Formula & System & Functional & Remark & Differential adsorption reaction energy per molecule, 0 → 0.8 molecules/nm² (negative = exothermic) [eV] \\
\hline
($\bar{1}$11) facet of monoclinic HfO$_2$ bearing 2.3 terminal and 2.3 bridging hydroxyl (OH) groups per square nanometer & inhibitor layer of butanethiol (bound by BuSH + OH* → C4H9S* + H2O), 1.31 nm² supercell & HSE06-D3(BJ)//r2SCAN+rVV10 & r2SCAN+rVV10 missed its lab check on layers' densities and losses & -0.62 \\